formula & symmetry & system & method & result \\
\hline
Cd₃HgSeTe₃ & R3m, no. 160 & - & GGA-PBEsol & average volume per atom 33 Å³/atom \\
AuBr & - & sheet, +2% biaxial strain in its plane & GGA-PBE & strain energy per atom 1.062 meV atom⁻¹; mean in-plane stress (σ_xx + σ_yy)/2 (negative in compression) 0.190 N/m \\
Mg₂Cd₃O₅ & Imm2, no. 44 & - & GGA-PBEsol & calculated minimum direct energy gap 0.492 eV \\
In2Ga3Sb5 & R3m & -1% biaxial strain in the (0001) plane & SevenNet-l3i5 (machine-learned potential) & average volume per atom 32 Å³/atom \\
GeSi₃C₃Sn & Pmm2, no. 25 & uniaxially strained by +3% along [100] & GFN1-xTB (tight binding) & N(E) within ~0.2 eV of E_F 0.175 states/eV per atom; strain energy per atom 7.549 meV atom⁻¹; stress along the uniaxial loading direction (positive for tension) 6.309 GPa \\
Pb₂ZrTaO₆ & P4/mmm, no. 123 & (001)-plane biaxial strain: -0.75% & WC & average volume per atom 14 Å³/atom \\
GaAl2N3 & Immm & - & PBEsol+D3(BJ) & m_e* 0.37 m_0 \\
MnGa₂Ge & P4₂/mnm, no. 136 & - & GGA-PBE & maximum spin magnetic moment on a single atom 0.000 μ_B \\